DFT results

an independent-particle absorption spectrum (r2SCAN, shifted to HSE06's gap) run on lead sesquioxide in R-3c, gap: HSE06, wavelength: 589, thickness: 500 finished: constringence = 8.4
an independent-particle absorption spectrum (r2SCAN+U, shifted to HSE06's gap) run on KMnVO4 in P321, gap: HSE06, wavelength: 589, thickness: 500 finished: constringence = 20.0
an independent-particle absorption spectrum (r2SCAN+rVV10, shifted to HSE06's gap) run on Bi2 Cl2 F2 O1 in P-1, gap: HSE06, wavelength: 589, thickness: 500 finished: constringence = 25.3
an independent-particle absorption spectrum (r2SCAN+rVV10, shifted to HSE06's gap) run on arsenic trioxide in Fdd2, gap: HSE06, wavelength: 589, thickness: 500 finished: constringence = 31.0
an independent-particle absorption spectrum (r2SCAN, shifted to HSE06's gap) run on Br6 Mg1 Pb1 Rb2 in C2/m, gap: HSE06, wavelength: 589, thickness: 500 finished: constringence = 21.5
an independent-particle absorption spectrum (r2SCAN+rVV10, shifted to HSE06's gap) run on Ac1 Al1 F6 in R-3m, gap: HSE06, wavelength: 150, thickness: 500 finished: constringence = 118.8
an independent-particle absorption spectrum (r2SCAN+rVV10, shifted to HSE06's gap) run on F7 Lu2 Rb1 in Pmmn, gap: HSE06, wavelength: 589, thickness: 500 finished: constringence = 103.9
an independent-particle absorption spectrum (r2SCAN, shifted to HSE06's gap) run on Cs1 Hf1 O3 Tl1 in Cmcm, gap: HSE06, wavelength: 589, thickness: 500 finished: constringence = 25.6
an independent-particle absorption spectrum (r2SCAN, shifted to HSE06's gap) run on lithium metasilicate in C2/m, gap: HSE06, wavelength: 157, thickness: 500 finished: constringence = 95.8